Simulation summary

| compound | symmetry | functional | result |
|---|---|---|---|
| NaScZr2O6 (sodium scandium zirconium oxide) | P4/mmm, #123 | DFT-PBEsol | E_form -2.9 eV/atom |
| TiMg2GeO6 | R3, #146 | DFT-PBE | CBM effective mass 1.40 m₀ |